DFT results

Compound  Space group  Functional  Remark  Density of states within about 0.2 eV of the Fermi energy [states/eV per atom]
WRuSi  F-43m  PBEsol  doubtful  0.085
TiTaWAl5  P4/mmm  LDA+SOC  -  0.559